NaCdSb [Pnma, #62] by HSE06 -> calculated band gap 0.62 eV
Na6MgSe4 [P63mc, #186] by r²SCAN -> magnetic moment 0.00 μB/atom
pyrochlore AlF3 by r²SCAN -> formation energy -3.85 eV/atom [measured: AlF3 (R-3c): formation enthalpy -355.8 kcal/mol (298 K)]
KMgNiF7 [C2/m, #12] by r²SCAN -> calculated least direct gap 0.48 eV